Relaxed structures from a DFT study of these cases:
- an O vacancy with added F near the interface of amorphous Al2O3 on amorphous SiO2
- an O vacancy near the interface of amorphous Al2O3 on amorphous SiO2

They can include metastable forms and reference structures, such as a clean host or a free molecule. Learned potentials proposed many of the starting structures, and made any amorphous part.

A periodic cell (Al52FO147Si35, net moment 1 μB), relaxed in r2SCAN:
235
Lattice="11 0 0 0 11 0 0 0 24.3453" pbc="T T T"
Al 2.385 8.416 0.039
Al 5.346 0.996 0.14
Al 2.5 2.916 0.14
O 2.871 6.345 0.188
Si 7.126 7.42 0.235
O 1.048 1.956 0.368
Si 8.896 5.156 0.402
O 4.192 8.698 0.351
O 4.072 2.163 0.512
Al 5.992 4.818 0.579
O 2.39 10.294 0.601
Al 0.887 0.217 0.757
Al 10.514 2.809 0.841
O 7.645 4.351 1.127
O 9.432 1.542 1.173
O 6.068 6.547 1.166
Al 9.846 7.768 1.224
O 8.087 8.318 1.234
O 9.541 6.044 1.636
Al 3.843 9.995 1.621
O 5.134 0.19 1.746
O 1.865 7.999 1.69
O 2.639 3.716 1.764
Al 2.382 6.315 1.923
O 5.432 4.113 2.074
Al 4.167 2.952 2.185
O 10.916 3.546 2.394
O 0.614 10.864 2.5
Al 8.499 1.278 2.566
O 10.512 8.535 2.595
Al 7.405 9.103 2.818
O 7.488 10.845 2.785
O 1.188 5.539 2.945
Al 5.433 6.784 2.904
O 5.79 8.477 2.932
Al 1.253 9.193 2.869
Al 7.128 4.117 2.993
Al 10.319 5.154 2.979
O 7.076 2.28 3.102
Al 1.514 3.682 3.19
O 3.689 6.433 3.169
O 3.064 9.867 3.187
Al 5.921 0.866 3.271
O 4.414 1.993 3.638
O 8.759 4.393 3.672
Al 0.313 0.88 3.916
O 1.661 1.991 3.872
O 6.367 5.626 3.918
O 9.592 1.37 3.962
O 8.376 8.391 4.074
O 10.163 6.273 4.314
Al 10.191 8.002 4.328
O 2.754 4.062 4.439
O 0.977 8.553 4.506
Al 3.855 10.286 4.696
O 5.541 10.838 4.7
Al 3.039 5.748 4.762
Al 3.148 2.329 4.995
Al 9.115 5.196 5.327
Al 9.413 2.366 5.417
O 10.897 3.279 5.419
O 0.213 10.916 5.447
O 2.968 0.527 5.604
O 3.592 8.79 5.615
O 4.411 5.693 5.807
Al 6.218 5.947 5.758
Al 7.878 8.22 5.784
Al 1.898 8.325 5.942
O 8.367 3.646 6.034
O 7.994 6.397 5.987
O 2.008 6.583 6.102
O 7.962 10.039 6.106
Al 6.493 0.026 6.247
O 6.097 7.735 6.188
O 9.827 8.336 6.177
Al 9.671 10.434 6.466
Al 1.556 0.142 6.596
O 6.534 1.658 6.659
O 3.556 2.95 6.692
O 10.298 5.468 6.698
O 9.439 1.246 6.765
Al 4.716 8.525 6.936
Al 0.022 3.938 7.008
O 6.115 4.594 7.008
Al 7.12 3.166 7.149
Al 4.362 4.542 7.262
O 1.706 9.493 7.3
O 5.617 9.99 7.318
Al 9.849 6.894 7.602
O 1.278 1.487 7.692
O 1.592 4.237 7.671
Al 1.908 5.942 7.817
O 10.307 10.538 8.121
Al 10.506 1.361 8.312
Al 2.539 2.798 8.251
O 3.601 5.903 8.328
O 10.141 3.163 8.363
O 0.513 6.881 8.467
O 9.029 8.201 8.61
O 3.93 8.79 8.563
O 8.693 5.787 8.723
O 7.379 3.329 8.949
O 4.276 3.641 8.991
Al 2.26 9.331 9.062
Al 5.588 9.618 9.05
Al 8.978 4.128 9.302
Al 7.859 7.193 9.425
Al 10.171 9.329 9.388
F 7.192 10.44 9.413
O 6.263 7.995 9.631
O 4.99 0.16 9.753
Al 5.865 3.683 9.834
O 1.96 2.697 9.95
O 2.366 10.816 10.037
Al 3.768 5.343 10.136
O 10.779 1.069 10.159
O 1.835 5.4 10.175
Al 0.752 6.813 10.259
O 5.667 5.311 10.398
O 1.996 8.091 10.39
Al 6.556 0.736 10.575
Al 1.537 1.229 10.826
O 8.204 1.268 10.847
O 9.451 9.913 10.835
O 9.731 4.216 10.872
Si 9.554 0.468 11.148
O 5.894 2.464 11.141
O 7.842 6.813 11.134
Al 3.952 10.813 11.14
O 4.079 6.834 11.198
Al 5.928 6.975 11.229
O 10.377 7.321 11.162
Al 1.585 3.936 11.293
O 3.362 4.122 11.736
Si 3.006 7.941 11.706
O 3.732 9.306 11.934
O 5.78 10.938 11.972
O 3.053 0.969 12.115
O 0.92 2.369 12.19
Si 9.108 7.136 12.15
O 7.577 4.037 12.29
Si 9.165 4.342 12.382
Si 6.431 3.001 12.646
O 0.931 4.99 12.568
O 10.067 0.694 12.669
O 6.085 7.777 12.796
O 2.079 7.378 12.884
O 9.3 5.805 13.035
O 8.646 8.302 13.163
Si 10.74 2.029 13.295
Si 3.706 4.007 13.339
O 9.745 3.265 13.406
O 5.312 3.871 13.421
Si 6.092 0.259 13.528
O 6.864 1.704 13.517
Si 1.648 5.971 13.603
Si 3.231 1.087 13.746
Si 7.139 8.439 13.81
O 3.101 2.67 14.052
O 3.049 5.269 14.114
O 6.92 10.039 14.134
O 4.657 0.503 14.229
O 2.126 0.189 14.492
O 0.122 1.722 14.823
O 0.642 6.379 14.777
O 7.093 7.742 15.27
Si 1.024 0.634 15.596
O 0.195 10.382 16.14
Si 10.956 6.524 16.213
O 10.313 7.997 16.434
O 9.776 5.438 16.461
O 1.77 1.33 16.823
Si 6.868 7.852 16.859
O 5.388 7.3 17.22
O 1.12 6.307 17.302
Si 10.661 9.343 17.257
O 7.071 9.43 17.318
O 8.148 1.194 17.623
O 7.783 6.739 17.598
O 1.705 3.766 17.665
Si 8.827 5.528 17.781
O 3.204 8.35 17.913
O 8.181 4.024 17.983
Si 1.847 2.24 18.13
O 9.427 9.973 18.066
Si 7.949 10.595 18.092
Si 1.854 5.257 18.261
O 3.41 5.711 18.271
Si 4.213 7.131 18.283
O 0.707 8.993 18.421
Si 8 2.527 18.611
O 3.284 2.007 18.844
O 9.749 6.069 19.008
Si 2.194 9.003 18.985
O 0.729 1.755 19.224
O 6.511 2.293 19.245
O 2.6 10.52 19.265
O 7.272 10.771 19.567
O 1.116 5.23 19.715
O 4.718 7.283 19.835
Si 3.315 0.794 19.921
O 9.043 2.431 19.875
O 4.817 0.41 20.23
Si 6.322 0.955 20.165
Si 10.676 5.736 20.294
O 2.325 8.108 20.331
Si 0.789 1.406 20.824
Si 3.659 7.526 21.049
O 9.73 4.703 21.093
O 2.377 1.24 21.193
O 10.971 0.101 21.282
Si 9.569 3.135 21.252
O 10.999 6.837 21.395
O 0.057 2.599 21.626
O 6.618 1.339 21.676
O 3.37 6.198 21.909
O 4.291 8.637 22.04
O 9.912 8.975 22.134
O 8.54 2.853 22.461
Si 10.107 10.516 22.542
Si 0.017 7.881 22.612
O 8.68 0.24 22.733
Si 7.707 1.517 22.839
O 1.527 8.377 22.91
O 2.487 4.069 23.24
Si 3.424 5.368 23.293
Si 5.048 9.151 23.339
O 5.119 10.723 23.371
O 6.463 8.367 23.492
O 4.955 4.913 23.594
O 8.008 6.239 23.867
O 10.842 10.52 23.964
O 10.508 7.368 24.058
O 6.875 1.727 24.204
O 10.012 4.179 24.216

A periodic cell (Al52FO147Si35, charge -1), relaxed in r2SCAN:
235
Lattice="11 0 0 0 11 0 0 0 24.3453" pbc="T T T"
Al 2.411 8.436 0.062
Al 5.368 1.019 0.16
Al 2.523 2.937 0.173
O 2.9 6.352 0.215
Si 7.154 7.436 0.272
O 1.073 1.971 0.375
Si 8.918 5.165 0.427
O 4.22 8.708 0.365
O 4.095 2.184 0.538
Al 6.018 4.834 0.613
O 2.428 10.31 0.607
Al 0.924 0.234 0.774
Al 10.539 2.822 0.856
O 9.455 1.552 1.17
O 7.67 4.366 1.156
O 6.089 6.562 1.191
Al 9.872 7.772 1.262
O 8.118 8.325 1.271
Al 3.885 10.01 1.637
O 9.572 6.043 1.659
O 1.887 8.016 1.705
O 5.172 0.209 1.756
O 2.652 3.731 1.791
Al 2.403 6.33 1.954
O 5.452 4.133 2.101
Al 4.184 2.979 2.219
O 10.941 3.557 2.404
O 0.654 10.889 2.514
Al 8.54 1.289 2.578
O 10.541 8.565 2.613
O 7.53 10.858 2.795
Al 5.46 6.805 2.939
O 5.809 8.501 2.927
Al 7.432 9.117 2.866
Al 1.289 9.212 2.895
Al 7.153 4.133 3.031
Al 10.333 5.15 3.018
O 1.202 5.553 2.963
O 7.113 2.296 3.084
Al 1.53 3.707 3.237
O 3.714 6.458 3.189
O 3.091 9.898 3.19
Al 5.961 0.892 3.287
O 4.449 2.011 3.655
O 8.782 4.38 3.726
Al 0.357 0.896 3.942
O 1.694 2.017 3.909
O 6.398 5.641 3.937
O 9.643 1.398 3.963
O 8.401 8.387 4.107
O 10.173 6.3 4.316
O 2.809 4.093 4.444
Al 10.226 8.027 4.35
O 1.021 8.558 4.517
Al 3.89 10.313 4.699
O 5.576 10.842 4.681
Al 3.074 5.781 4.796
Al 3.193 2.362 5.025
Al 9.431 2.444 5.394
O 10.915 3.4 5.371
Al 9.185 5.24 5.39
O 0.301 10.908 5.455
O 3.027 0.559 5.614
O 3.593 8.826 5.604
O 4.444 5.739 5.836
Al 6.255 5.958 5.79
Al 7.938 8.233 5.849
O 8.027 6.404 6.04
Al 1.912 8.356 5.985
O 8.486 3.731 6.15
O 2.031 6.61 6.103
O 6.14 7.769 6.145
O 8.018 10.071 6.079
Al 6.555 0.07 6.221
O 9.903 8.383 6.169
O 6.776 1.738 6.386
Al 9.727 10.478 6.439
Al 1.633 0.171 6.612
O 9.594 1.299 6.705
O 3.563 2.974 6.714
O 10.4 5.556 6.721
Al 4.769 8.569 6.886
Al 0.018 3.966 7.019
O 6.112 4.565 7.009
Al 7.2 3.189 7.207
Al 4.358 4.572 7.296
O 5.625 10.058 7.274
O 1.718 9.538 7.365
Al 9.939 6.98 7.649
O 1.308 1.463 7.733
O 1.589 4.26 7.689
Al 1.9 5.977 7.817
O 10.024 10.525 8.192
Al 10.523 1.327 8.343
Al 2.542 2.837 8.303
O 3.574 5.906 8.344
O 10.224 3.141 8.402
O 8.768 8.151 8.423
O 0.587 7.037 8.467
O 4.014 8.654 8.465
O 9.009 5.793 8.843
F 5.947 1.836 8.99
O 7.511 3.571 8.963
O 4.176 3.685 9.033
Al 2.512 9.35 9.019
Al 5.957 9.52 8.998
Al 8.63 9.81 9.108
Al 9.125 4.12 9.391
Al 7.889 7.009 9.428
O 6.288 7.789 9.596
Al 5.876 3.551 9.786
O 5.079 10.765 9.83
O 1.921 2.687 9.989
O 2.456 10.804 10.024
Al 3.759 5.288 10.139
O 10.815 0.987 10.177
O 1.775 5.42 10.233
Al 0.755 6.886 10.255
O 1.986 8.196 10.347
O 5.639 5.209 10.424
Al 6.452 0.858 10.456
O 8.192 1.194 10.623
O 9.313 9.854 10.731
Al 1.572 1.178 10.837
O 9.814 4.116 10.99
Si 9.522 0.395 11.083
O 7.868 6.708 11.158
O 4.058 6.831 11.155
Al 5.924 6.876 11.205
O 10.4 7.283 11.206
Al 4.03 10.705 11.222
O 5.915 2.532 11.27
Al 1.532 3.913 11.323
Si 2.98 7.924 11.678
O 3.325 4.118 11.766
O 5.779 0.063 11.991
O 3.097 0.93 12.118
O 3.678 9.262 12.085
O 0.907 2.252 12.232
Si 9.13 7.097 12.161
O 7.625 4.07 12.426
Si 9.223 4.318 12.487
O 9.922 0.661 12.63
Si 6.446 3.06 12.737
O 0.903 4.854 12.683
O 6.083 7.758 12.744
O 1.99 7.285 12.766
O 9.359 5.8 13.1
O 8.638 8.278 13.15
Si 10.69 1.93 13.292
Si 3.696 4.017 13.358
Si 6.121 0.316 13.543
O 9.774 3.217 13.508
O 5.303 3.923 13.495
O 6.895 1.755 13.608
Si 1.624 5.93 13.602
Si 3.263 1.087 13.745
Si 7.123 8.44 13.757
O 3.099 2.667 14.059
O 3.042 5.285 14.139
O 6.919 10.042 14.091
O 4.689 0.534 14.271
O 2.178 0.17 14.507
O 0.04 1.526 14.811
O 0.657 6.425 14.785
O 7.054 7.753 15.234
Si 1.056 0.572 15.595
Si 10.971 6.522 16.217
O 0.347 10.281 16.212
O 9.809 5.417 16.475
O 10.297 7.974 16.49
O 1.748 1.373 16.793
Si 6.874 7.861 16.822
O 5.396 7.334 17.234
O 1.144 6.316 17.301
Si 10.693 9.306 17.31
O 7.112 9.433 17.291
O 8.159 1.206 17.613
O 7.787 6.735 17.553
O 1.728 3.785 17.686
Si 8.837 5.538 17.773
O 3.202 8.359 17.948
O 8.184 4.036 17.989
Si 1.854 2.249 18.114
O 9.461 10.008 18.064
Si 7.973 10.602 18.071
Si 1.87 5.277 18.272
O 3.428 5.728 18.299
Si 4.229 7.15 18.301
O 0.685 8.927 18.518
Si 8.012 2.534 18.604
O 3.296 1.99 18.812
O 9.74 6.098 19.011
Si 2.19 8.992 19.031
O 0.745 1.766 19.22
O 6.526 2.293 19.245
O 2.578 10.52 19.285
O 7.281 10.767 19.542
O 1.117 5.263 19.719
O 4.748 7.295 19.85
Si 3.322 0.797 19.908
O 9.061 2.437 19.862
O 4.826 0.407 20.21
Si 6.335 0.947 20.151
Si 10.674 5.763 20.295
O 2.361 8.112 20.38
Si 0.81 1.429 20.82
O 9.73 4.718 21.081
Si 3.704 7.533 21.078
O 2.402 1.272 21.181
Si 9.579 3.149 21.239
O 0.003 0.121 21.292
O 10.997 6.848 21.414
O 0.071 2.623 21.614
O 6.643 1.31 21.664
O 3.416 6.205 21.937
O 4.342 8.647 22.057
O 9.945 8.997 22.146
O 8.542 2.865 22.439
Si 0.034 7.891 22.636
Si 10.143 10.537 22.555
O 8.716 0.261 22.741
Si 7.724 1.525 22.831
O 1.549 8.372 22.935
O 2.518 4.081 23.261
Si 3.457 5.378 23.325
Si 5.083 9.167 23.365
O 5.141 10.74 23.39
O 6.501 8.39 23.526
O 4.988 4.92 23.62
O 8.03 6.253 23.895
O 10.885 10.541 23.97
O 10.517 7.388 24.081
O 6.889 1.751 24.188
O 10.021 4.183 24.221

A periodic cell (Al52FO147Si35, charge -1), relaxed in r2SCAN:
235
Lattice="11 0 0 0 11 0 0 0 24.3453" pbc="T T T"
Al 2.374 8.427 0.041
Al 5.318 1.001 0.147
Al 2.482 2.933 0.143
O 2.855 6.349 0.188
Si 7.111 7.436 0.23
O 4.184 8.693 0.342
O 1.034 1.966 0.351
Si 8.875 5.167 0.392
O 4.053 2.178 0.512
Al 5.97 4.835 0.577
O 2.399 10.298 0.588
Al 0.898 0.223 0.739
Al 10.496 2.82 0.821
O 9.396 1.562 1.129
O 7.622 4.362 1.108
O 6.05 6.562 1.156
Al 9.823 7.78 1.236
O 8.067 8.335 1.229
O 9.52 6.053 1.623
Al 3.846 9.98 1.633
O 5.116 0.196 1.745
O 1.846 8.009 1.684
O 2.615 3.736 1.757
Al 2.36 6.322 1.929
O 5.408 4.131 2.066
Al 4.142 2.974 2.19
O 10.897 3.558 2.368
Al 8.478 1.301 2.536
O 0.608 10.873 2.472
O 10.485 8.563 2.595
Al 7.375 9.126 2.818
O 7.471 10.867 2.767
O 1.157 5.546 2.93
Al 5.411 6.805 2.903
O 5.75 8.506 2.889
Al 1.235 9.199 2.872
Al 7.104 4.138 2.994
Al 10.297 5.162 2.97
O 7.055 2.299 3.082
Al 1.484 3.696 3.195
O 3.67 6.442 3.168
O 3.044 9.874 3.182
Al 5.904 0.883 3.274
O 4.404 2.009 3.628
O 8.741 4.401 3.65
O 1.646 2.003 3.847
Al 0.302 0.888 3.888
O 9.592 1.413 3.907
O 6.346 5.646 3.902
O 8.337 8.407 4.068
O 10.13 6.296 4.285
Al 10.165 8.024 4.335
O 2.744 4.071 4.421
O 0.966 8.536 4.49
Al 3.841 10.284 4.699
O 5.525 10.849 4.692
Al 3.043 5.749 4.778
Al 3.137 2.334 4.989
Al 9.098 5.227 5.318
Al 9.415 2.422 5.357
O 10.892 3.357 5.361
O 0.187 10.935 5.404
O 2.948 0.541 5.571
O 3.598 8.767 5.574
O 4.415 5.665 5.806
Al 6.207 5.963 5.77
Al 7.859 8.235 5.796
Al 1.898 8.33 5.927
O 8.354 3.672 5.999
O 7.963 6.413 5.952
O 2.023 6.584 6.104
O 7.929 10.06 6.098
O 6.069 7.747 6.21
O 9.801 8.359 6.154
Al 6.459 0.036 6.263
Al 9.636 10.48 6.445
Al 1.533 0.144 6.569
O 9.43 1.306 6.697
O 6.518 1.675 6.651
O 3.563 2.944 6.674
O 10.277 5.501 6.675
Al 0.028 3.98 6.978
O 6.133 4.596 7.004
Al 4.665 8.532 6.956
Al 7.141 3.169 7.144
O 1.71 9.517 7.22
Al 4.389 4.514 7.274
O 5.564 10.006 7.32
O 1.609 4.233 7.642
Al 9.891 6.908 7.64
O 1.271 1.504 7.659
Al 1.958 5.929 7.826
O 10.245 10.609 8.082
Al 2.542 2.79 8.238
Al 10.49 1.394 8.279
O 10.142 3.202 8.328
O 3.645 5.876 8.34
O 0.543 6.78 8.473
O 9.127 8.23 8.624
O 3.867 8.782 8.568
O 8.701 5.824 8.729
O 7.404 3.335 8.941
O 4.308 3.6 8.975
Al 2.019 9.311 9.14
Al 5.527 9.597 9.057
Al 8.989 4.163 9.294
Al 7.927 7.277 9.446
Al 10.384 9.364 9.355
F 7.164 10.427 9.376
O 6.285 7.997 9.652
O 4.98 0.137 9.789
Al 5.884 3.657 9.834
O 1.975 2.703 9.94
O 10.777 1.099 10.127
O 2.378 10.816 10.097
O 1.886 5.405 10.206
Al 3.801 5.358 10.165
Al 0.804 6.866 10.258
O 5.695 5.286 10.401
O 2.107 8.032 10.5
Al 6.565 0.689 10.572
Al 1.532 1.232 10.803
O 8.209 1.241 10.832
O 9.484 9.89 10.771
O 9.733 4.212 10.87
Si 9.564 0.436 11.1
O 5.911 2.434 11.142
O 7.898 6.829 11.143
Al 5.989 6.954 11.24
Al 3.925 10.778 11.154
Al 1.623 3.94 11.301
O 4.157 6.799 11.287
O 10.456 7.251 11.254
O 3.392 4.088 11.771
Si 3.088 7.913 11.801
O 3.784 9.298 12.027
O 5.84 10.893 11.988
O 3.111 0.972 12.152
O 0.947 2.358 12.178
Si 9.16 7.107 12.183
O 7.581 4.015 12.289
Si 9.168 4.317 12.38
O 10.092 0.665 12.626
Si 6.451 2.962 12.643
O 0.98 4.966 12.608
O 6.15 7.75 12.819
O 2.187 7.356 13.01
O 9.289 5.765 13.07
O 8.71 8.275 13.207
Si 10.755 1.997 13.257
O 9.757 3.228 13.39
O 5.337 3.815 13.447
Si 3.73 3.958 13.372
Si 6.144 0.228 13.533
O 6.909 1.678 13.521
Si 1.7 5.937 13.646
Si 3.288 1.052 13.771
Si 7.196 8.422 13.827
O 3.131 2.628 14.107
O 3.082 5.208 14.176
O 6.977 10.02 14.165
O 4.718 0.475 14.26
O 2.186 0.149 14.53
O 0.146 1.679 14.785
O 0.668 6.33 14.815
O 7.128 7.726 15.295
Si 1.047 0.612 15.577
O 0.21 10.366 16.131
Si 10.958 6.511 16.225
O 10.31 7.986 16.433
O 9.77 5.433 16.487
O 1.749 1.329 16.823
Si 6.868 7.845 16.872
O 5.385 7.289 17.224
Si 10.659 9.338 17.242
O 1.099 6.315 17.346
O 7.054 9.424 17.34
O 8.139 1.195 17.629
O 7.776 6.74 17.638
O 1.695 3.77 17.669
Si 8.823 5.53 17.803
O 3.193 8.34 17.905
O 8.173 4.026 18.003
O 9.42 9.975 18.045
Si 1.835 2.24 18.121
Si 7.942 10.592 18.091
Si 1.844 5.253 18.28
O 3.402 5.705 18.287
Si 4.206 7.126 18.282
O 0.694 8.996 18.422
Si 7.994 2.525 18.619
O 3.272 2.006 18.84
O 9.745 6.065 19.033
Si 2.183 8.998 18.974
O 0.718 1.761 19.219
O 2.6 10.514 19.249
O 6.504 2.292 19.251
O 7.273 10.772 19.572
O 1.111 5.21 19.738
O 4.708 7.289 19.834
Si 3.306 0.789 19.911
O 9.035 2.423 19.883
O 4.81 0.409 20.222
Si 6.316 0.952 20.167
Si 10.672 5.723 20.316
O 2.313 8.11 20.325
Si 0.777 1.404 20.815
Si 3.648 7.535 21.048
O 9.717 4.692 21.108
O 2.365 1.225 21.183
O 10.941 0.104 21.254
Si 9.562 3.124 21.263
O 10.997 6.819 21.421
O 0.055 2.595 21.628
O 6.609 1.334 21.678
O 3.357 6.208 21.908
O 4.283 8.65 22.029
O 9.914 8.973 22.118
O 8.536 2.83 22.47
Si 10.098 10.515 22.526
Si 0.015 7.885 22.62
O 8.659 0.216 22.729
Si 7.694 1.5 22.849
O 1.527 8.38 22.905
O 2.475 4.077 23.232
Si 3.408 5.378 23.294
Si 5.033 9.161 23.335
O 5.096 10.732 23.366
O 6.452 8.382 23.481
O 4.942 4.924 23.583
O 7.997 6.26 23.856
O 10.854 10.54 23.933
O 10.501 7.4 24.07
O 6.854 1.715 24.204
O 9.992 4.195 24.196

A periodic cell (Al52FO147Si35, charge +1), relaxed in r2SCAN:
235
Lattice="11 0 0 0 11 0 0 0 24.3453" pbc="T T T"
Al 2.397 8.391 0.025
Al 5.371 0.989 0.119
Al 2.519 2.901 0.127
O 2.889 6.337 0.181
Si 7.139 7.402 0.231
O 4.201 8.695 0.346
O 1.067 1.946 0.369
Si 8.918 5.141 0.403
O 4.093 2.151 0.501
Al 6.02 4.801 0.573
O 2.381 10.282 0.588
Al 0.88 0.208 0.745
Al 10.539 2.798 0.843
O 7.673 4.334 1.139
O 9.473 1.521 1.19
O 6.086 6.53 1.173
Al 9.864 7.751 1.204
O 8.104 8.297 1.231
O 9.559 6.029 1.642
Al 3.838 10.007 1.587
O 5.148 0.18 1.73
O 1.881 7.985 1.684
O 2.665 3.705 1.758
Al 2.404 6.304 1.915
O 5.46 4.1 2.076
Al 4.194 2.937 2.167
O 10.939 3.53 2.407
O 0.624 10.857 2.5
Al 8.523 1.247 2.565
O 10.529 8.514 2.58
Al 7.428 9.075 2.81
O 7.507 10.818 2.778
Al 5.457 6.758 2.905
Al 1.267 9.185 2.85
Al 7.152 4.09 2.986
Al 10.341 5.138 2.979
O 1.213 5.53 2.95
O 5.822 8.445 2.967
O 7.104 2.255 3.101
Al 5.943 0.847 3.243
Al 1.547 3.676 3.178
O 3.71 6.421 3.169
O 3.077 9.868 3.166
O 4.436 1.986 3.631
O 8.78 4.362 3.691
Al 0.335 0.881 3.908
O 1.686 1.986 3.879
O 6.39 5.599 3.937
O 9.6 1.323 3.983
O 8.403 8.365 4.073
O 10.182 6.247 4.329
Al 10.213 7.976 4.303
O 2.774 4.062 4.445
O 0.985 8.55 4.497
Al 3.873 10.287 4.661
O 5.562 10.824 4.675
Al 3.045 5.752 4.753
Al 3.175 2.336 4.985
Al 9.131 5.162 5.329
Al 9.409 2.326 5.43
O 0.27 10.896 5.449
O 10.904 3.212 5.454
O 3.021 0.533 5.605
O 3.572 8.803 5.604
O 4.413 5.715 5.822
Al 6.234 5.929 5.757
Al 7.906 8.202 5.778
Al 1.881 8.326 5.945
O 8.032 6.376 6.034
O 8.381 3.618 6.071
O 1.996 6.585 6.099
O 7.99 10.021 6.104
Al 6.52 0.02 6.202
O 6.128 7.721 6.167
O 9.856 8.334 6.168
Al 9.725 10.389 6.403
Al 1.616 0.151 6.575
O 6.561 1.643 6.65
O 3.54 2.961 6.707
O 10.313 5.423 6.71
O 9.484 1.183 6.769
Al 4.742 8.519 6.862
Al 10.992 3.877 7.037
O 6.104 4.595 7.042
Al 7.107 3.157 7.166
Al 4.336 4.56 7.265
O 1.721 9.507 7.342
O 5.617 9.994 7.265
Al 9.8 6.848 7.571
O 1.286 1.438 7.719
O 1.549 4.225 7.704
Al 1.829 5.944 7.799
O 10.213 10.42 8.152
Al 10.525 1.282 8.317
Al 2.521 2.805 8.259
O 3.527 5.893 8.33
O 10.136 3.072 8.399
O 0.448 6.942 8.441
O 8.768 8.044 8.497
O 4.026 8.755 8.532
O 8.703 5.647 8.753
O 7.341 3.278 8.987
O 4.252 3.647 9.011
Al 2.445 9.389 8.998
Al 5.682 9.56 8.979
F 7.462 10.255 9.024
Al 9.096 9.591 9.168
Al 8.98 4.01 9.354
Al 7.743 6.95 9.426
O 6.273 7.986 9.665
O 5.234 0.071 9.794
Al 5.835 3.726 9.842
O 1.929 2.716 9.958
O 2.511 10.88 9.954
Al 3.698 5.36 10.128
O 10.823 0.973 10.172
O 1.753 5.453 10.196
Al 0.677 6.874 10.219
O 1.89 8.225 10.28
O 5.638 5.363 10.379
Al 6.522 0.893 10.751
Al 1.583 1.23 10.832
O 8.221 1.153 10.756
O 9.424 9.847 10.817
O 9.726 4.13 10.921
O 4.002 6.887 11.129
O 10.306 7.285 11.143
Al 4.025 10.818 11.145
Si 9.595 0.399 11.161
O 5.878 2.542 11.205
O 7.778 6.752 11.164
Al 1.518 3.95 11.292
Al 5.862 7.018 11.257
Si 2.905 7.982 11.616
O 3.321 4.173 11.713
O 3.676 9.315 11.89
O 5.731 0.015 12.066
O 3.084 0.98 12.094
Si 9.063 7.121 12.15
O 0.898 2.326 12.198
O 7.57 4.071 12.34
Si 9.174 4.334 12.431
O 0.869 4.928 12.613
O 10.028 0.661 12.684
Si 6.398 3.091 12.733
O 1.93 7.37 12.723
O 6.022 7.85 12.795
O 9.297 5.808 13.056
O 8.589 8.311 13.133
Si 10.722 1.998 13.316
Si 3.648 4.079 13.326
O 9.716 3.226 13.439
O 5.26 3.971 13.444
Si 6.054 0.319 13.633
O 6.827 1.768 13.566
Si 1.567 6.001 13.567
Si 3.2 1.135 13.74
Si 7.101 8.47 13.818
O 3.058 2.724 14.011
O 3.001 5.359 14.071
O 6.897 10.079 14.164
O 4.616 0.579 14.302
O 2.088 0.216 14.439
O 0.595 6.463 14.74
O 0.079 1.684 14.844
O 7.07 7.756 15.259
Si 1.02 0.616 15.603
Si 10.935 6.535 16.202
O 0.232 10.346 16.154
O 9.763 5.436 16.43
O 10.284 7.996 16.461
O 1.797 1.326 16.797
Si 6.862 7.855 16.86
O 1.126 6.284 17.248
O 5.38 7.311 17.205
Si 10.662 9.334 17.283
O 7.084 9.429 17.313
O 8.134 1.194 17.608
O 1.709 3.751 17.645
O 7.773 6.729 17.576
Si 8.82 5.52 17.76
O 3.191 8.338 17.909
O 8.172 4.018 17.96
Si 1.856 2.229 18.118
O 9.436 9.997 18.074
Si 7.951 10.599 18.095
Si 1.856 5.247 18.229
O 3.412 5.701 18.24
Si 4.208 7.124 18.27
O 0.698 8.966 18.448
Si 7.992 2.526 18.601
O 3.291 1.996 18.833
O 9.748 6.061 18.98
Si 2.193 8.992 18.993
O 0.734 1.734 19.202
O 6.506 2.293 19.24
O 2.601 10.512 19.253
O 7.274 10.775 19.568
O 1.119 5.237 19.682
O 4.722 7.266 19.819
Si 3.318 0.784 19.914
O 9.041 2.43 19.857
O 4.819 0.401 20.23
Si 6.319 0.957 20.164
Si 10.679 5.734 20.267
O 2.339 8.102 20.339
Si 0.79 1.391 20.806
Si 3.675 7.511 21.042
O 9.742 4.7 21.074
O 2.378 1.232 21.181
Si 9.575 3.133 21.233
O 10.978 0.083 21.273
O 0.002 6.839 21.364
O 0.06 2.587 21.603
O 6.615 1.347 21.675
O 3.39 6.183 21.904
O 4.308 8.618 22.035
O 9.907 8.962 22.135
O 8.55 2.857 22.45
Si 10.108 10.505 22.53
Si 0.017 7.865 22.595
O 8.686 0.241 22.715
Si 7.718 1.52 22.824
O 1.524 8.362 22.908
O 2.501 4.06 23.236
Si 3.443 5.355 23.286
Si 5.063 9.137 23.331
O 5.136 10.709 23.363
O 6.476 8.35 23.494
O 4.971 4.897 23.599
O 8.013 6.211 23.87
O 10.508 7.329 24.038
O 10.833 10.508 23.959
O 6.9 1.724 24.202
O 10.035 4.164 24.222
